DFT results

A Sc_Y center (next to 6 Te) in Y5PtTe4 in Fmmm (site fraction 1/15) was studied in DFT (r2SCAN), where its DOS near E_F (about ±0.4 eV) equals 0.582 states/eV per atom.
Within DFT (r2SCAN), a neutral Pt-on-Fe antisite (site 2 of 3) in Fe5Pt4Pd in C2/m (30-atom cell) is found to have a DOS near E_F (about ±0.4 eV) of 0.596 states/eV per atom, a DOS spin polarization near E_F of -47.35 %, a total magnetization of the cell of 49.77 Bohr magnetons and a max. atomic spin moment m_s of 3.247 Bohr magnetons.
Within r²SCAN+D3(BJ)-ATM, a neutral V_Hf center in HfTiSi2O8 in C222 (calculated in a cell of 48 atoms) is found to have a total magnetization of the cell of 4 Bohr magnetons and a max. atomic spin moment m_s of 0.954 Bohr magnetons.
Within hybrid DFT (HSE06), a Hf_Sc center in Sc4RuIr3 in I4/mmm (site fraction 1/16) is found to have a DOS near E_F (about ±0.4 eV) of 0.198 states/eV per atom.